Simulation summary

compound  symmetry  system  functional  calculated band gap [eV]
rock-salt HfC  Fm-3m  -3% biaxial strain in the (110) plane  GGA-PBE  0.0
ordered Ge0.4Si0.6  Imm2, orthorhombic  -  HSE03  0.8
α-quartz-type boron arsenate  -  -  r²SCAN  5.0
Co2OSeI2  P4mm, tetragonal  -  GGA-PBE  0.0
ordered Na0.5Li0.5MoO2  C2/m, monoclinic  -  GGA-PBEsol  0.0
anhydrous lithium hydroxide (LiOH)  Cmcm, orthorhombic  -  GW (G₀W₀@PBE)  6.7
Mn2Co2N  P4/mmm, tetragonal  +2% (110) biaxial strain, out-of-plane dimension fixed  WC  0.0
WSeTe  P-6m2, hexagonal  ε_biax = +3% in the (0001) plane  vdW-DF-cx  0.2